First-principles data

[HISS + one-dimensional multiphonon theory with HSE06 coupling] beta-gallium oxide, F_O–V_Ga pair, on the Ga site with 4 O neighbours at a mean 1.84 Å and the O site with 3 Ga neighbours at a mean 1.91 Å, net spin 1 μB at charge -1 and 0 μB at charge -2, in a metastable form at charge -2 (remark: the host also self-traps holes; from an extrapolated curve; other routes probably dominate; such values missed their lab check badly, and real capture can be far faster): direct multiphonon capture cross-section at 300 K (hole capture at charge -2) = 8.4e-19 cm²